Within HSE06 with a spin-orbit shift, Bi2Se3 on In2Se3-oct is found to have a calculated energy gap of In2Se3-oct of 1.504 eV and a calculated energy gap of Bi2Se3 of 0.792 eV.
Within r2SCAN+rVV10, Th2IrBr2 (R-3m) is found to have an absolute value of the nuclear quadrupole coupling constant of iridium of 375 MHz, a highest-frequency Ir NQR line of 188 MHz, a main component Vzz of the EFG tensor at Br of -0.60 ×10²¹ V/m², an absolute value of the nuclear quadrupole coupling constant of bromine of 4.46 MHz and a highest-frequency Br NQR line of 2.23 MHz.
189Os Mössbauer spectroscopy of Er4OsBr4 (C2/c) was studied in r2SCAN+rVV10, where its quadrupolar coupling constant at the Os nucleus equals 13.67 mm/s, its main component Vzz of the EFG tensor at Os equals 19.2 ×10²¹ V/m² and its ηQ(Os) equals 0.02.
Ba2AuGa2 (C2/c) was studied in r2SCAN, where its absolute value of the nuclear quadrupole coupling constant of gold equals 265 MHz and its highest-frequency Au NQR line equals 143 MHz.
Within r2SCAN with HSE06 band edges, N_Zn in Ba2ZnN2 (I4/mmm) (at the defect's most favorable μ limit) (remark: further charges may be stable) is found to have a formation energy in the +3 charge state with the Fermi level at the valence band maximum of -0.79 eV, a formation energy in the +2 charge state with the Fermi level at the valence band maximum of 0.10 eV and a formation energy in the +1 charge state with the Fermi level at the valence band maximum of 0.84 eV.
CrPd3 (I4/mmm) was studied in r2SCAN with spin–orbit coupling, where its magnetocrystalline anisotropy constant equals 0.96 MJ/m³ and its MCA energy equals 0.35 meV per magnetic atom.
Within r2SCAN, NbV2Fe3 (P4/mmm) is found to have a spin-wave stiffness coefficient of 1680 meV Å² and an exchange constant A of 26 pJ/m.
Within HSE06 with spin–orbit coupling, LaBiS3 (P21/m) is found to have a σ/τ (undoped, 600 K) of 1.7e-05 ×10¹⁸ per Ω m s.
Within r2SCAN with HSE06 band edges, Cl_O in barite (barium sulphate) (growth environment most conducive to this defect, lattice site 4c (0.19, 0.25, 0.55)) is found to have a formation energy in the +1 charge state with the Fermi level at the valence band maximum of -1.07 eV.
Within r2SCAN with spin–orbit coupling, La2AgCuO2S2 (P-4m2) is found to have an intrinsic electron or hole concentration at 900 K of 9.9e+14 cm⁻³.
Ca5TaN4F2 (Amm2) was studied in HSE06, where its calculated smallest direct band-gap energy Eg,dir equals 1.23 eV and its calculated E_gap with SO coupling equals 1.04 eV.
Within r2SCAN with HSE06 band edges, Ni_Sc in Y3ScO6 (Cmc21) is found to have a charge-state transition level (3+/2+) referenced to the VBM of 0.07 eV.
Within r2SCAN, 197Au Mössbauer spectroscopy of Au2ZrSn (I4/mmm) is found to have an electric quadrupole splitting at the gold nucleus of -0.64 mm/s, a main component Vzz of the EFG tensor at Au of -6.04 ×10²¹ V/m² and a ηQ(Au) of 0.00.
Ba5SrTe6 (C2/m) was studied in HSE06 with spin–orbit coupling, where its intrinsic thermopower along the most conductive direction at 900 K equals -328 μV K⁻¹, its undoped Seebeck coefficient along the second-best conducting direction at 900 K equals -317 μV K⁻¹ and its Seebeck coefficient α without doping (third most conductive axis, T = 900 K) equals -288 μV K⁻¹.
Within r2SCAN, Ti(AsO4)F (C2/c) is found to have a √⟨u²⟩ per Cartesian component for Ti at 298 K of 0.078 angstrom, a √⟨u²⟩ per Cartesian component for As at 298 K of 0.074 angstrom, a √⟨u²⟩ per Cartesian component for O at 298 K of 0.101 angstrom and a √⟨u²⟩ per Cartesian component for F at 298 K of 0.105 angstrom.
Rh5IrIn6 (P2/m) was studied in r2SCAN, where its main component Vzz of the EFG tensor at Ir equals 6.22 ×10²¹ V/m², its ηQ(Ir) equals 0.24, its absolute value of the nuclear quadrupole coupling constant of iridium equals 123 MHz and its highest-frequency Ir NQR line equals 62.0 MHz.